* RuO4 (space group C2/c), at 4 GPa: r2SCAN+rVV10 electron band mass 2.96 mₑ